Pt(111)/wz-Al0.67Sc0.33N(0001)/Pt(111) heterostructure under short-circuit conditions, 8 cation planes thick, ordered alloy with zigzag chains of the rarer cation, fcc Pt strained to fit the film, abrupt single-domain model, with Si in place of all the outermost cations at its top interface, polarized toward the top interface, at the interface that the polarization points away from by r2SCAN+rVV10 (remark: not checked against measurements; an electrode reconstructed) -> N_contacts/A for Al(film)–Pt(electrode) 21.7 per nm², closest Al(film)···Pt(electrode) contact 3.02 Å, mean contact distance d(Al_film–Pt_electrode) 3.05 Å